Simulation summary

compound; system; method; remark; log10 uptake-rate ratio, Mo(110) over AlN, at 250 °C (lower bound); log10 uptake-rate ratio, Mo(110) over AlN, at 400 °C (lower bound); log10 uptake-rate ratio, Mo(110) over AlN, at 550 °C (lower bound); upper limit of the log10 uptake-rate ratio Mo(110)/AlN at 250 °C; upper limit of the log10 uptake-rate ratio Mo(110)/AlN at 400 °C; upper limit of the log10 uptake-rate ratio Mo(110)/AlN at 550 °C
bare Mo(110) versus AlN(0001), with NH2 on three in four of the top Al atoms and NH3 on the rest; "initial uptake of MoO2Cl2 after the inhibitor butanal (100 Pa; a layer with a one-molecule gap in each cell wherever it stays), precursor at 10 Pa"; transition-state theory on optB88-vdW//r²SCAN+rVV10 (no better than guessing on published processes); "r2SCAN+rVV10 missed its lab check on sticking probabilities; first steps on ideal surfaces, not a film's selectivity; the limits are for a further step that takes 1 s or no time; this approach missed its lab check on selectivity; uptake on AlN is rough; uptake on Mo(110) is rough"; 3.0; 3.7; 3.6; 6.0; 5.9; 5.4